DFT results

wurtzite AlN, substitutional Pd on the Al site, charge +2, spin 1/2, about Cs symmetry, nucleus: N with 3 Al at 1.94 to 1.96 Å and 1 Pd at 1.96 Å, 1.96 Å from the atom with the most spin | HSE06 | ¹⁴N A-tensor eigenvalue of smallest magnitude -1.41 MHz | principal component of A(¹⁴N) with the second-largest magnitude -2.85 MHz | ¹⁴N hyperfine A-tensor eigenvalue with the largest absolute value 7.93 MHz | core spin-polarisation contribution to the ¹⁴N Fermi contact term -2.36 MHz